Calculated properties

DFT-r2SCAN run on nickel orthosilicate spinel, pressure: 5 GPa finished: calculated band gap = 2.33 eV
rVV10+SOC run on CePtSi in I41md, at 3 GPa finished: density of states within about 0.2 eV of the Fermi level = 2.048 states/eV per atom